{"formula": "amorphous InGaZnO4", "case": "Zn atom (bonded to 4 O; 3.13 Å from the defect) at an O vacancy holding one H (charge -1; as H on metal; the missing O was bonded to 1 In, 2 Ga and 1 Zn; nearest metals Ga at 2.0 Å, Zn at 2.0 Å, Ga at 2.2 Å, In at 2.4 Å and Zn at 3.3 Å)", "xc": "r2SCAN", "remark": "such values missed their lab check; a learned potential made the glass; it may ionize in a larger cell; metals trap two of the electrons, and in HSE06 such forms are almost never as stable as charge +1; the sign means little, as η is near 1", "⁶⁷Zn quadrupole coupling C_Q (eQV_zz/h) [MHz]": -17.8, "η (EFG)": 0.93}